DFT results

intermetallic Mo<sub>2</sub>Ir<sub>3</sub>Rh<sub>3</sub> (P-6m2, No. 187), neutral Mo vacancy (site 2 of 2), 24 atoms per supercell; hybrid DFT (HSE06); density of states N(E) averaged over approximately E<sub>F</sub> ± 0.4 eV: 0.483 states/eV per atom
CaScCuS<sub>2</sub>Te (Cmcm, No. 63), neutral Te on the S site, 36-atom supercell, elemental reference states; GAM (remark: doubtful: it includes the strain energy of another functional's geometry); formation enthalpy: 1.37 eV
intermetallic TaCo<sub>4</sub>Ga<sub>3</sub> (I4/mmm, No. 139), (100) face, 10.2 Å thick film; DFT (r2SCAN); total magnetic moment per atom: 0.40 μ_B/atom
CuZnF5 (C2/c), neutral Zn vacancy, 28-atom cell, from the pure elements; r2SCAN+D4 (remark: not the ground state; doubtful: it includes the strain energy of another functional's geometry); formation enthalpy: 8.82 eV
intermetallic Ag<sub>2</sub>In (P-62m, No. 189), Al dopant on an In site (site 1 of 2), substitution level 1/9; DFT-PBEsol (remark: doubtful: the k-mesh, or the interpolation on it, may be too coarse); density of states N(E) averaged over approximately E<sub>F</sub> ± 0.4 eV: 0.286 states/eV per atom
intermetallic YbCoIn<sub>5</sub> (P4/mmm, No. 123), neutral In on the Yb site, 28 atoms per supercell; TM (remark: doubtful); density of states N(E) averaged over approximately E<sub>F</sub> ± 0.4 eV: 0.514 states/eV per atom
marcasite-type NiSe2 (Pnnm), (100) surface, 12.1 Å film; DFT-PBEsol; calculated energy band gap: 0.00 eV
strontium calcium oxide SrCa<sub>5</sub>O<sub>6</sub> (C2/m, No. 12), Bi dopant on a Ca site (site 1 of 3), substitution level 1/15; DFT (LDA) (remark: doubtful: it includes the strain energy of another functional's geometry); substitution energy: 6.31 eV